Simulation summary

CaGeSi (P63mc), no spin; DFT (r2SCAN); theoretical density 3.44 g cm⁻³; atomisation energy per atom 4.02 eV/atom; electronic DOS g(EF) 0.10 per eV per atom
Ti2MgN (No. 164); DFT (r2SCAN); theoretical density 3.82 g cm⁻³; decomposition energy (negative if stable) 48 meV/atom; atomisation energy per atom 5.01 eV/atom; electronic DOS g(EF) 0.66 per eV per atom
ZnFeMn2C (No. 123); DFT (r2SCAN); theoretical density 6.76 g cm⁻³; atomisation energy per atom 4.09 eV/atom; electronic DOS g(EF) 0.355 per eV per atom
LiFeC2N4 (No. 58); DFT (r2SCAN); theoretical density 2.86 g cm⁻³; decomposition energy (negative if stable) 65 meV/atom; atomisation energy per atom 5.29 eV/atom
niobium oxynitride (NbON) (No. 59); r²SCAN+rVV10; theoretical density 5.73 g cm⁻³; atomisation energy per atom 6.70 eV/atom
Al2Fe3Ge3 (No. 2); DFT (r2SCAN); theoretical density 6.88 g cm⁻³; decomposition energy (negative if stable) 117 meV/atom; atomisation energy per atom 4.13 eV/atom
NiS4 (No. 2); r²SCAN+rVV10; theoretical density 3.18 g cm⁻³; atomisation energy per atom 3.55 eV/atom
FeVO4 (F-43m); DFT (r2SCAN); theoretical density 2.06 g cm⁻³; atomisation energy per atom 5.57 eV/atom [observed: FeVO4 (P-1): density = 3.6 g/cm³]
Hg3Te2I2 (R32); rev-vdW-DF2; theoretical density 7.14 g cm⁻³; decomposition energy (negative if stable) 26 meV/atom [observed: Hg3Te2I2 (monoclinic, C2/c): density = 7.508 g/cm³ (calculated from X-ray cell)]
AuCuTlO4 (No. 15); DFT (r2SCAN); theoretical density 10.46 g cm⁻³; decomposition energy (negative if stable) -11 meV/atom; atomisation energy per atom 3.56 eV/atom
AgCs4Cl5 (No. 5); r²SCAN+rVV10; theoretical density 4.24 g cm⁻³; atomisation energy per atom 3.28 eV/atom
V2SbI (No. 187); DFT (r2SCAN); theoretical density 6.04 g cm⁻³; decomposition energy (negative if stable) 260 meV/atom; atomisation energy per atom 3.52 eV/atom
IrLiF4 (No. 18); r²SCAN+U; theoretical density 6.77 g cm⁻³; decomposition energy (negative if stable) 50 meV/atom
MoCoNaCl6 (No. 149); r²SCAN+U; theoretical density 3.04 g cm⁻³
BaZnGa (P63/mmc), no spin; DFT (r2SCAN); theoretical density 5.26 g cm⁻³; atomisation energy per atom 2.49 eV/atom; electronic DOS g(EF) 0.813 per eV per atom
CuSr2O2Br (No. 166); r²SCAN+rVV10; theoretical density 4.43 g cm⁻³; atomisation energy per atom 4.83 eV/atom
GdCu2Si2 (I4/mmm); r²SCAN+rVV10; theoretical density 7.24 g cm⁻³; decomposition energy (negative if stable) -106 meV/atom; atomisation energy per atom 5.07 eV/atom; electronic DOS g(EF) 0.23 per eV per atom
PtNiSc2 (No. 225); DFT (r2SCAN); theoretical density 8.53 g cm⁻³; decomposition energy (negative if stable) 0 meV/atom; atomisation energy per atom 5.50 eV/atom; electronic DOS g(EF) 0.61 per eV per atom
WHI2 (No. 63); r²SCAN+U+rVV10; theoretical density 6.34 g cm⁻³; decomposition energy (negative if stable) 135 meV/atom
ReMnNdO6 (No. 149); r²SCAN+U; theoretical density 6.63 g cm⁻³; decomposition energy (negative if stable) 92 meV/atom
Ti2Ni2In (P4/mbm); DFT (PBE); theoretical density 7.21 g cm⁻³; decomposition energy (negative if stable) -66 meV/atom; atomisation energy per atom 4.89 eV/atom; electronic DOS g(EF) 0.62 per eV per atom
Y3SbSe6 (No. 11); r²SCAN+rVV10; theoretical density 4.94 g cm⁻³; decomposition energy (negative if stable) 73 meV/atom; atomisation energy per atom 4.85 eV/atom
Chevrel-phase Mo6LaSe8; DFT (PBE); theoretical density 6.99 g cm⁻³; decomposition energy (negative if stable) 25 meV/atom; atomisation energy per atom 4.96 eV/atom; electronic DOS g(EF) 0.61 per eV per atom
lead sulfide (PbS) (No. 62); r²SCAN+rVV10; theoretical density 7.58 g cm⁻³; decomposition energy (negative if stable) 14 meV/atom; atomisation energy per atom 3.75 eV/atom [observed: PbS (Fm-3m): cohesive energy = 137 kcal/mol; PbS (cubic, Fm-3m): density = 7.6 g/cm³ (298 K)]